DFT results

Within HSE06, Bi2Sn2Se5 (P-3m1) is found to have a theoretical 1L band gap of 0.65 eV. Within r²SCAN+rVV10, MnSeS (C2/m, monoclinic) is found to have a theoretical 1L band gap of 0.12 eV and a theoretical monolayer minimum same-spin direct bandgap of 0.40 eV. Within HSE06, Mg2In2Se5 (P-3m1, trigonal) is found to have a theoretical 1L band gap of 1.78 eV. Within HSE06, As2Te3 (P21/m, monoclinic) is found to have a theoretical 1L band gap of 1.13 eV. Within HSE06, C2H9BKN (P21/c, monoclinic) is found to have a theoretical 1L band gap of 4.65 eV. BiS2 (C2/m, monoclinic) was studied in r²SCAN+rVV10, where its theoretical 1L band gap equals 1.78 eV, its theoretical monolayer direct band gap equals 2.01 eV and its theoretical monolayer band gap with spin-orbit coupling equals 1.38 eV. Within HSE06, GdHBr2 (P63/mmc, hexagonal) is found to have a theoretical 1L band gap of 4.98 eV. MgGa2Te4 (R-3m, rhombohedral) was studied in HSE06, where its theoretical 1L band gap equals 0.87 eV. Within HSE06, Ge2VI6 (C2/m, monoclinic) is found to have a theoretical 1L band gap of 2.80 eV. Within r²SCAN+rVV10, AgSnAsSe3 (P21/m) is found to have a theoretical 1L band gap of 0.00 eV. FePd2O6 (P-31m, trigonal) was studied in HSE06, where its theoretical 1L band gap equals 1.94 eV. PbMgGe2Cl8 (P-1, triclinic) was studied in HSE06, where its theoretical 1L band gap equals 4.49 eV. ErMo(CN)8·4H2O (P4/nmm) was studied in r²SCAN+rVV10 (remark: 4f levels left out), where its theoretical 1L band gap equals 1.35 eV and its theoretical monolayer direct band gap equals 1.36 eV. Within r²SCAN+rVV10, AgAlP2Se6 (C2, monoclinic) is found to have a theoretical 1L band gap of 1.91 eV and a theoretical monolayer direct band gap of 1.98 eV. Within r²SCAN+rVV10, CuGeSe3 (C2/m, monoclinic) is found to have a theoretical 1L band gap of 0.00 eV. VSbS4 (C2/m, monoclinic) was studied in HSE06, where its theoretical 1L band gap equals 1.52 eV. CuSe2Br (P21/c, monoclinic) was studied in HSE06, where its theoretical 1L band gap equals 1.80 eV. Within r²SCAN+rVV10, InTe3 (Cmcm, orthorhombic) is found to have a theoretical 1L band gap of 0.00 eV. Within HSE06, PdO2 (P-3m1, trigonal) is found to have a theoretical 1L band gap of 3.17 eV. Nb2SiTe4 (P21/c, monoclinic) was studied in HSE06, where its theoretical 1L band gap equals 0.85 eV. CuPSe3 (C2/m, monoclinic) was studied in HSE06, where its theoretical 1L band gap equals 1.12 eV. Within HSE06, PuI2Br (Immm, orthorhombic) is found to have a theoretical 1L band gap of 2.54 eV. Hf(SO4)2·4H2O (Fddd, orthorhombic) was studied in HSE06, where its theoretical 1L band gap equals 6.43 eV. AlTaS4 (P2/m) was studied in HSE06, where its theoretical 1L band gap equals 0.80 eV. SbAsP2 (Cm, monoclinic) was studied in HSE06, where its theoretical 1L band gap equals 1.28 eV.